DFT-HSE06 run on amorphous gallium-zinc oxide (1:1 Ga:Zn), interstitial H (charge 0; as H on metal; nearest metals Zn at 1.8 Å, Ga at 2.6 Å, Ga at 2.7 Å, Ga at 2.8 Å and Ga at 2.9 Å) (remark: not checked against measurements; a learned potential made the glass) finished: ΔE vs. mean of neighbouring charge states (positive if this form is never stable, hydride at -1 only) = 1.90 eV
harmonic transition-state theory on RPBE//rev-vdW-DF2 run on reaction Ti(N(CH3)2)2Cl2* → Ti(N(CH3)2)Cl2* + N(CH3)2* on Al-terminated γ-TiAl(110) precovered with 6.6 H per nm², periodic surface cell of 1.37 square nanometres (remark: the layer rearranges into a lower form than its reference; counts from the reactant's rearranged layer; may be too fast, as any rise to the separated fragments isn't counted) finished: base-10 logarithm of the forward reaction rate constant in s⁻¹ at 200 °C = 6.5, base-10 logarithm of the forward reaction rate constant in s⁻¹ at 300 °C = 7.8, base-10 logarithm of the forward reaction rate constant in s⁻¹ at 400 °C = 8.7